Simulation summary

crystal	space group	case	functional	remark	result
Mg2LiTlSe4	Cm	-	PBEsol	-	hole effective mass (harmonic mean over directions) 0.349 m₀; Hill-averaged shear modulus GH 13.10 GPa; E_VRH 35.23 GPa; Poisson's ratio νH in the Hill approximation 0.345; polycrystalline P-wave velocity 3.499 km s⁻¹
YHBrI	P63mc	at 3 GPa	r2SCAN+D3(BJ)	without LO-TO splitting	highest-frequency Γ mode without LO–TO splitting 1091 cm-1